{"compound": "gaseous BCl2(OMe)⁺", "system": "doublet, cation of: dichloro(methoxy)borane", "method": "ωB97X-D3(BJ)", "E_ZPE [eV]": 1.341, "lowest harmonic vibrational wavenumber [cm-1]": 80, "highest harmonic frequency [cm-1]": 3224}
{"compound": "unsupported (100) nanosheet comprising 6 cationic layers of antipolar Pbca-HfO2", "system": "indexed on a 10.0 × 5.2 × 5.0 Å cell, with 1 × (O replaced by NH) on each face per 26 Å² cell", "method": "LDA on r²SCAN+rVV10 geometries", "remark": "not checked against measurements", "E_surf (mean of both faces, relative to the crystal and free NH3 and H2O at 0 K) [J/m^2]": 2.97, "E_rel w.r.t. bulk monoclinic P21/c, NH3(g) and H2O(g) at 0 K [meV per cation]": 840.9, "polymorph energy of the bulk from which the slab was cut, measured from the monoclinic (P21/c) bulk [meV per cation]": 28.9, "reaction energy relative to the bare film per O replaced by NH, with NH3 consumed and H2O released (negative if favorable) [eV]": 1.314}
{"compound": "electron-attachment-induced SiH3 loss from gas-phase Ir(SiH3)(CO)2 giving Ir(CO)2⁻", "method": "ωB97M-V//ωB97X-D3(BJ)", "remark": "not checked against measurements", "minimum energy thermochemically required for the reaction at 0 K [eV]": 1.08}
{"compound": "(0001)-oriented graphite", "system": "one impact of a neutral 5 eV Ar atom, incident at 45° from the normal, on a line that passes 1.90 Å from C at the top and 0.92 Å from C at the top, slab at 0 K", "method": "r²SCAN molecular dynamics", "remark": "the total energy wasn't well conserved; one trajectory, not a mean", "kinetic energy of the retained atoms at the end of the 224 fs run [eV]": 1.42, "rise in the system's potential energy when the run ends at 224 fs [eV]": 0.50, "dissipated energy E_diss from damping that mimics the surrounding solid (end of run, 224 fs) [eV]": 0.50}
{"compound": "the reaction Al(N(CH3)2)2(acac)* → Al(N(CH3)2)2* + acac* on Al-terminated θ-CuAl2(001)", "system": "acac: acetylacetonate", "method": "r²SCAN+rVV10//rev-vdW-DF2", "remark": "the same calculation in rev-vdW-DF2 missed its lab check; the surface itself rearranges; DFT didn't follow the whole path", "activation energy from the adsorbed reactant [eV]": 1.33, "apparent activation energy relative to the gas-phase reactant [eV]": -1.69}
{"compound": "Si3N4(0001) (β phase, NH2: 6.0 nm⁻², NH: 6.0 nm⁻²)", "system": "Cl atom (bonded to In; one of 3 alike) of intact adsorbed InCl3, coverage 0.67 per nm²", "method": "r²SCAN ΔSCF on r²SCAN+rVV10 geometries", "remark": "not checked against measurements", "Cl 2p3/2 core-level shift with respect to In-bound Cl in gaseous InCl3 [eV]": -3.00, "ΔBE_initial(Cl 2p3/2) vs. Cl bonded to In in InCl3(g) [eV]": -2.09, "final-state component ΔE_final of the Cl 2p3/2 shift from Cl bonded to In in InCl3 gas [eV]": -0.91}
{"compound": "B20 RuSi", "system": "Fe at an interstitial site", "method": "r²SCAN with HSE06 band edges", "remark": "an unsure finite-size correction; a lower state may be missing; spin-orbit coupling matters here, and is left out; less sure for a partly filled d or f shell; a charge may not be stable; this method missed its lab check", "(+2/+1) level relative to the valence band maximum [eV]": 0.32, "(+2/+1) level's depth below the conduction band minimum [eV]": 0.43, "(+1/0) level relative to the valence band maximum [eV]": 0.35, "(+1/0) level's depth below the conduction band minimum [eV]": 0.39, "(0/-1) level relative to the valence band maximum [eV]": 0.56, "(0/-1) level's depth below the conduction band minimum [eV]": 0.18}
{"compound": "the reaction CH3CO* → CH2CO* + H* on Co(0001)", "method": "RPBE//rev-vdW-DF2", "activation energy from the adsorbed reactant [eV]": 0.87}